Task: estimate the harmonic transition-state theory on rev-vdW-DF2 result for *N2H4 → *NH2NH + *H on (CH3)3CN*-precovered Mo(321), 3.0 (CH3)3CN* nm⁻² (in-plane cell area 1.67 nm²) (remark: this method missed its lab check on clean surfaces' barriers; the layer rearranges into a lower form than its reference; the layer has a lower arrangement that the search missed; the search may have missed a lower arrangement of the layer).
Answer: 300 °C reverse rate constant per site at unit coverages, log10(k/s⁻¹) -0.6

Task: estimate the harmonic transition-state theory on optB88-vdW//rev-vdW-DF2 result for the reaction Mo(PF3)4* → Mo(PF3)3* + PF3* on Mo/Si-terminated tetragonal MoSi2(110) (remark: the same calculation in rev-vdW-DF2 missed its lab check on barriers; a ligand is bound by another atom than usual; an earlier saddle may be higher; no saddle was found on the path).
Answer: 300 °C reverse rate constant per site at unit coverages, log10(k/s⁻¹) -0.9

Task: estimate the harmonic transition-state theory on RPBE//rev-vdW-DF2 result for HCHO(ads) → CH2(ads) + O(ads) on Ru(0001) with 2.9 nm⁻² of preadsorbed trimethylenemethane (1.02 nm² cell, tmm: trimethylenemethane).
Answer: 300 °C reverse rate constant per site at unit coverages, log10(k/s⁻¹) -3.4

Q: What does harmonic transition-state theory on optB88-vdW//rev-vdW-DF2 give for the dissociation of adsorbed O3 into O2* and O* on Rh(211) bearing 1.7 hexafluoroacetylacetonate per nm² (1.78 nm² cell, hfac: hexafluoroacetylacetonate) (remark: the same calculation in rev-vdW-DF2 missed its lab check on clean surfaces' barriers; the layer has a lower arrangement that the search missed; the search may have missed a lower arrangement of the layer)?
A: The 300 °C reverse rate constant per site at unit coverages, log10(k/s⁻¹) is -9.4 and the log10 γ (reaction probability per gas-phase collision with the surface, no blocking by the layer, 300 °C) is 0.0.

Q: What does harmonic transition-state theory on r2SCAN+rVV10//rev-vdW-DF2 give for the reaction NiCp(NO)* + H* → Ni(NO)* + CpH* on Al-terminated NiAl(100) (remark: the same calculation in rev-vdW-DF2 missed its lab check on barriers; only an estimate, as no saddle converged)?
A: The 300 °C reverse rate constant per site at unit coverages, log10(k/s⁻¹) is -3.3.

Task: estimate the harmonic transition-state theory on rev-vdW-DF2 result for Br transfer from adsorbed SiBr2N(CH3)2 to the Si/Ti-terminated C54-TiSi2(131) surface (unit cell with a < b < c) to give SiBrN(CH3)2* and Br* (remark: this method missed its lab check on barriers; a pose with a barely broken bond is lower; the path may not begin at the reactant's pose).
Answer: 300 °C reverse rate constant per site at unit coverages, log10(k/s⁻¹) 6.8

Q: What does harmonic transition-state theory on optB88-vdW//rev-vdW-DF2 give for the reaction Cu(dmap)2* → Cu(dmap)* + dmap* on Al-terminated θ-CuAl2(001) (dmap: 1-dimethylamino-2-propoxide) (remark: the same calculation in rev-vdW-DF2 missed its lab check on barriers)?
A: The 300 °C reverse rate constant per site at unit coverages, log10(k/s⁻¹) is 3.0 and the log10 of the reaction probability per gas-surface collision at 300 °C is 0.0.

Task: estimate the harmonic transition-state theory on RPBE//rev-vdW-DF2 result for HCl* → Cl* + H* on mixed Ni/Si-terminated NiSi(111), Cl-precovered at 6.9 per nm² (in-plane cell area 1.16 nm²) (remark: the layer rearranges into a higher form than its reference, and a lower one may exist).
Answer: 300 °C reverse rate constant per site at unit coverages, log10(k/s⁻¹) 4.6

Q: What does harmonic transition-state theory on rev-vdW-DF2 give for the dissociation of adsorbed Si2H6 into SiH3SiH2* and H* on Ir(211) bearing 1.6 hexafluoroacetylacetonate per nm² (1.82 nm² cell, hfac: hexafluoroacetylacetonate) (remark: this method missed its lab check on clean surfaces' barriers; a bond is so stretched that an adsorbate may be little more than its pieces)?
A: The 300 °C reverse rate constant per site at unit coverages, log10(k/s⁻¹) is -13.4.

Task: estimate the harmonic transition-state theory on r2SCAN+rVV10//rev-vdW-DF2 result for the elementary step Ru(C2H5)Cl(CO)3* → RuCl(CO)3* + C2H5* on RuAl(110) with mixed Al/Ru termination (remark: the same calculation in rev-vdW-DF2 missed its lab check on barriers; the slab's lower magnetic state isn't used).
Answer: 300 °C reverse rate constant per site at unit coverages, log10(k/s⁻¹) -5.1